When the (11-20) surface of TaSiC2 in R3m (9.6 Å film) is calculated with PBE, the average DOS within approximately ±0.2 eV of the Fermi level is 0.246 states/eV per atom.